Calculated properties

Ir on top of AlGaAs2(001) | r²SCAN with HSE06 band edges (remark: this method failed a lab check: a barrier's change between two contacts on one III–V crystal; this method failed a lab check: a barrier's change between two nitrides or other such compounds on Si or Ge) | electron barrier: 1.00 eV | hole barrier: 0.74 eV
WSi2 on BP(001) | r²SCAN with HSE06 band edges (remark: this method failed a lab check: a barrier's change between two contacts on one III–V crystal; this method failed a lab check: a barrier's change between two nitrides or other such compounds on Si or Ge) | electron barrier: 0.92 eV | hole barrier: 1.03 eV